{"compound": "Fe₈CoNi₃", "space_group": "C2/m", "method": "HSE12s", "remark": "doubtful: the cell and its end members may not have kept one structure", "ΔE_mix vs. I4/mmm Fe₂Co and I4/mmm Fe₂Ni [meV per atom]": -9.979}
{"compound": "Fe₈Co₃Ni", "space_group": "C2/m", "method": "MEAM (force field)", "remark": "doubtful: the cell and its end members may not have kept one structure", "ΔE_mix vs. I4/mmm Fe₂Co and I4/mmm Fe₂Ni [meV per atom]": -1.339}